First-principles data

## BaTiO3 in its perovskite form, (001) film clamped to the lattice of SrVO3, space group P4mm, pseudocubic axes a ≤ b, single domain at 0 K and fixed strain
LDA results
remark: the same calculation in r2SCAN+rVV10 missed its lab check; the cell is polar, so this may be a frozen ferroelectric's response; r2SCAN+rVV10 missed a lab check of how strain shifts anatase's soft mode
out-of-plane induced polarization at 1 MV/cm (softer sense): 1.52 μC/cm²
volumetric energy storage density (ESD) at 1 MV/cm across the film thickness in the softer bias polarity: 0.76 J/cm³

## Hf0.5Zr0.5O2 doped with 6.25% W (cation-site basis) in the polar orthorhombic Pca2_1 phase, with 3.12% cation vacancies (cation-site basis) as charge compensation, stress-free, one quasi-random Zr15Hf14W2O64 cell, single domain, axis 1 the long one and 3 along the polarization as counted from fluorite
r2SCAN results
remark: not checked against measurements
elastic constant C44: 79 GPa
elastic constant C55: 73 GPa
elastic constant C66: 113 GPa

## single gas-phase pair of neutral Cd and Xe atoms, lowest electronic state found, spin-unrestricted
scalar-relativistic r2SCAN results
N_α − N_β at R = 2.6 Å: 0.00
N_α − N_β at R = 2.8 Å: 0.00
N_α − N_β at R = 3 Å: 0.00
N_α − N_β at R = 3.25 Å: 0.00
N_α − N_β at R = 3.5 Å: 0.00
N_α − N_β at R = 3.75 Å: 0.00

## rhombohedral ZnInGaO4 (indium gallium zinc oxide) [R3m, #160], point defect Sn(In), with the pure elements as reservoirs
rev-vdW-DF2 with HSE06 band edges results
remark: not checked against measurements
formation energy with the Fermi level at midgap: -1.09 eV
lowest-formation-energy charge state at midgap: 1 e

## Si2Cl6 adsorbed on Si-terminated hexagonal MoSi2(10-11)
detailed balance with unit sticking on rev-vdW-DF2 results
remark: this method missed its lab check on binding energies
common logarithm of the desorption rate coefficient k_des in s⁻¹ at 200 °C: 11.7
common logarithm of the desorption rate coefficient k_des in s⁻¹ at 300 °C: 12.5
common logarithm of the desorption rate coefficient k_des in s⁻¹ at 400 °C: 13.0

## Ta [Im-3m], Ni migration by the interstitial mechanism
RPBE on r2SCAN geometries results
remark: not checked against measurements
solution energy at the highest saddle point, relative to bulk Ni: 2.49 eV

## fluorine incorporated in place of oxygen in an amorphous In-Ga-O network (In-to-Ga ratio of 2 to 1), mean over 6 sites with 2 In + 1 Ga around the defect's anion, Fermi level at the conduction band minimum, against ½F2 and ½O2
HSE06 results
remark: a learned potential made the glass; not checked against measurements
ΔE_f (charge +1): -1.00 eV

## Ir(111), with a quarter layer of O in fcc hollows (2×2), C atom (in C10H9Ru; bonded to 2 C and Ru, and to Ir of the surface) of the adsorbed product of the step RuCp2 → C10H9Ru* + H* (RuCp2 dissociates at a C-H bond of a ring), coverage 0.98 per nm²
PBEsol ΔSCF on r2SCAN+rVV10 geometries results
remark: its lab check passed, but had no case like this; the product may have lower forms
Fermi-referenced C 1s XPS binding energy calibrated to a single measured peak: 283.86 eV

## gaseous Ru(allyl)Br(CO), name: (allyl)bromo(carbonyl)ruthenium
ωB97X-D3(BJ) results
ZPE: 2.222 eV

## α-cristobalite SiO2(101) with 4.9 Si-H per nm², reaction Si-H* + MoCl5 → Si-Cl* + MoHCl4, 1.63 nm² cell, gas at 10 Pa
transition-state theory on optB88-vdW//r2SCAN+rVV10 results
remark: r2SCAN+rVV10 missed its lab check on sticking probabilities
k_B T² d ln k/dT for the reaction from the adsorbed state at 250 °C: 0.86 eV
log10 of the surface reaction rate constant relative to the adsorbed state, k in s⁻¹, T = 250 °C: 3.7
log10 of the reverse rate constant in s⁻¹ at 250 °C: 2.7
log10 of the reaction probability at 250 °C: -8.5

## gas-phase dissociation Rh(iPr-amd)(CO)2⁻ → Rh(CO)2⁻ + iPr-amd, iPr-amd: N,N'-diisopropylacetamidinato
ωB97M-V//ωB97X-D3(BJ) results
remark: not checked against measurements
dissociation energy D_0: 2.44 eV

## atomic I adsorbed on Si-terminated ZrSi2(021) (axes c < a < b)
detailed balance with unit sticking on RPBE//rev-vdW-DF2 results
remark: the same calculation in rev-vdW-DF2 missed its lab check on binding energies
common logarithm of the desorption rate coefficient k_des in s⁻¹ at 200 °C: -11.3
common logarithm of the desorption rate coefficient k_des in s⁻¹ at 300 °C: -6.9
common logarithm of the desorption rate coefficient k_des in s⁻¹ at 400 °C: -3.8

## molecular O2 interstitial defect in amorphous InGaO (In/Ga = 1/1), at a site beside a void where it rests at charge 0 as a triplet O2 molecule, with O bonded to no metal, and O bonded to no metal, Fermi level at the conduction band minimum, against O2 gas
HSE06 (relaxed in HSE06) results
remark: a learned potential made the glass; not checked against measurements, and a related check on crystals missed; without dispersion; one site in one model; includes a lasting rearrangement of the glass
ΔE_f (charge -2): -0.65 eV

## reactant complex of the gas-phase reaction HfCp2Cl2 + SiH(OSiH3)3 → Hf(Si(OSiH3)3)CpCl2 + CpH, singlet; second reactant: a molecular model of a hydride; surface modeled: silica
ωB97X-D3(BJ) results
H–C distance (bond formed in the reaction): 3.06 Å
H-C Mayer bond order (bond formed by the reaction): 0.00

## HF + Sn(OH)2(CH3)(OSn(OH)3) → Sn(OH)3(CH3) + SnF(OH)3 (in water), undissociated molecules at 1 mol/L in pure water, no explicit solvent
r2SCAN-D4/SMD//B3LYP-D4 results
remark: checked against only a few measurements; the continuum hydrates HF too weakly
free energy of reaction ΔG_r (T = 25 °C): -31.0 kJ/mol

## freestanding (011)-oriented monoclinic Hf0.5Zr0.5O2 (P21/c) thin film with a thickness of 8 cation layers, Hf and Zr in alternate planes, 1×2 cell, bare
r2SCAN+rVV10 results
remark: this method missed its lab check
cation interlayer relaxation Δd_1,2 vs. bulk (counted from the surface inward, top and bottom averaged): -17.4 %
cation interlayer relaxation Δd_2,3 vs. bulk (counted from the surface inward, top and bottom averaged): 6.1 %
cation interlayer relaxation Δd_3,4 vs. bulk (counted from the surface inward, top and bottom averaged): -3.5 %
cation interlayer relaxation Δd_4,5 vs. bulk (counted from the surface inward, top and bottom averaged): 1.7 %

## H2S on the bare (010) surface of orthorhombic NiSi (Pnma, b the shortest lattice parameter), coverage 0.89 per nm², reacted: split into SH (on Si) and H (on Si), 1 S-H bond opened
r2SCAN+rVV10 results
remark: not checked against measurements; the thin slab distorts; the surface is metastable, as it has a lower form; other products may be lower
E_ads for reactive adsorption from the gas phase (negative if exothermic): -2.02 eV

## Ta_6 on clean Si(100)-p(2×2) with buckled dimers, unreacted with the surface
HSE06+D3(BJ)//r2SCAN+rVV10 results
remark: the same calculation in r2SCAN+rVV10 missed its lab check; an atom lies within the surface; a larger cell may hold a lower, longer shape; rests on an intact structure that is metastable against reacting with the surface; the flat form isn't level
energy of the heaped or upright form less the flat-lying form: 0.49 eV

## thermal ALD of IrSi on Si-terminated IrSi(011) (axes b < a < c) from IrCl3, then SiH3CH3, doses: 10 Pa for 2 s then 100 Pa for 10 s, with 5 s purges
a mean-field microkinetic model on RPBE//rev-vdW-DF2 (worse than guessing on published processes) results
remark: this model missed its lab check; growth from the precursor alone may be false; some by-products' volatility is assumed; saturation is unsure, as dense layers rebuild the surface; unlimited, CVD-like growth from an endless supply of gas, off the film's composition; not yet steady
net per-cycle Ir growth at 100 °C: 0.39 atoms/nm²
net per-cycle Si growth at 100 °C: 0.00 atoms/nm²

## amorphous multicomponent oxide with In, Ga and Zn cations in a mole ratio of 3:1:1, Zn atom (bonded to 4 O at 1.92 to 2.03 Å), defect-free, quenched sample 3
LAK on r2SCAN geometries results
remark: such values missed their lab check; a learned potential made the glass; the sign means little, as η is near 1
C_Q(⁶⁷Zn): -11.9 MHz

## monoclinic hafnium oxide, (Sn(Hf)–V(O)) defect complex, on the O site with 3 Hf neighbours at a mean 2.08 Å, net spin 1 μB at charge +1 and 0 μB at charge 0
DD-r2SCAN results
remark: one charge is never the lowest (negative U); the host also self-traps holes; such barriers missed their lab check, and real ones can be far lower
classical h⁺ capture barrier (CCD curve crossing, q_initial = 0): 0.84 eV
hole capture barrier from Marcus theory (initial charge state 0): 0.61 eV

## aqueous etch step in which H2O cleaves the Ge-Ge bond of GeH2(GeH3)-GeH3 (cluster model of Ge) with assistance from H3PO4, 3 further explicit waters, etchant at 1 mol/L, direct path with no adduct
r2SCAN-D4/SMD//B3LYP-D4 results
remark: this method missed its lab check; the change with temperature is unreliable; ωB97M-V's barriers for Ge and SiGe are far above those from measured etch rates
log10 of the per-bond transition state theory rate in s⁻¹ at 80 °C in 1 M etchant: -14.9
log10 of the per-bond transition state theory rate in s⁻¹ at 160 °C in 1 M etchant: -11.6

## gaseous trimethyl(trimethylphosphine)gold (AuMe3(PMe3)), C atom (bonded to 3 H and P; one of 3 alike), isolated molecule
r2SCAN on r2SCAN+rVV10 geometries results
atoms-in-molecules (AIM) charge on C in the ground state: -0.66 e
final-state Bader charge of C, including the core-hole charge: -1.35 e

## hcp Ru(0001) / Al3-terminated C15 Al2Ca(111) junction, listed from the bottom up, matched at 4:1 surface cells, strained by up to 2.2%, close-packed rows parallel
LAK + Landauer transport results
remark: the same calculation in r2SCAN missed its lab check on sharp joins of pure metals; an idealized interface
specific resistance: 1.98 fΩ m²
1 − T̄ for electrons incident from the lower Ru (T̄ = mean transmission probability): 80.7 %
⟨R⟩ from the top Al2Ca side: 47.1 %
Landauer conductance per unit area: 0.3224 ×10¹⁵ S/m²

## formation of Al(N(CH3)2)Cl2 and SiH3Cl from AlCl3 and SiH3N(CH3)2 by gas-phase ligand exchange
ωB97X-D3(BJ) results
length of the newly formed Al–N bond in the first product: 1.75 Å
Al–N Mayer bond order in the first product (new bond): 1.25
Hirshfeld charge q(Al) in the first product: 0.55 e
length of the newly formed Si–Cl bond in the second product: 2.05 Å
Mayer's bond order for the new silicon-chlorine bond in the second-listed product: 1.13
Hirshfeld (stockholder) charge on the second product's Si atom: 0.34 e

## wurtzite AlN with an Y cation site fraction of 16.7% and every dopant column along c fully occupied, stress-free, Al40Y8N48 cell, single domain
r2SCAN results
remark: not checked against measurements
33 component of the piezoelectric stress tensor e: 1.65 C/m2
31 component of the piezoelectric stress tensor e: -0.65 C/m2
15 component of the piezoelectric stress tensor e: -0.38 C/m2
effective piezoelectric stress coefficient e31,f of a clamped film: -1.21 C/m2

## gaseous SiCpCl, name: chloro(cyclopentadienyl)silicon
ωB97X-D3(BJ) results
Si Hirshfeld charge: 0.23 e
Hirshfeld charge of the cyclopentadienyl ligand: -0.03 e
Cl Hirshfeld charge: -0.20 e

## amorphous multicomponent oxide with In, Ga and Zn cations in a mole ratio of 2:1:2, O atom (neighbours Ga at 1.82 Å (which has 4 O), Zn at 2.01 Å (4 O), In at 2.08 Å (4 O); 2.77 Å from the defect) at an O vacancy (charge +2; the missing O was bonded to 1 Ga and 3 Zn; nearest metals Ga at 2.1 Å, Zn at 2.2 Å, Zn at 2.3 Å, Zn at 2.7 Å and Zn at 3.2 Å)
LAK on r2SCAN geometries results
remark: such values missed their lab check; a learned potential made the glass; includes a lasting rearrangement of the glass
oxygen-17 quadrupolar coupling C_Q: 4.92 MHz
EFG asymmetry parameter η: 0.83

## gaseous Mo(CO)3(PMe3), name: tricarbonyl(trimethylphosphine)molybdenum
ωB97M-V//ωB97X-D3(BJ) results
ground-state multiplicity: 1

## anatase (titanium dioxide), point defect Ru(Ti)
DD-RSH-CAM results
emission bandwidth at 300 K for hole capture by a center of charge 0: 0.67 eV

## gaseous HBr, name: hydrogen bromide
ωB97M-V//ωB97X-D3(BJ) results
remark: not checked against measurements; the ion is at best metastable
adiabatic electron affinity EA_ad (anion fragments into a weakly bound complex): -0.22 eV

## (0001) face of bare ruthenium, ordered monolayer of the phosphonic acid C8H19O3P (R-PO(OH)2 → RPO3* + H2, R = octyl), 4.54 molecules per nm², 2 per cell
r2SCAN+rVV10 on rev-vdW-DF2 geometries results
remark: this kind of calculation missed its lab check; such changes were mostly too negative
ΔWF upon coating: -1.08 eV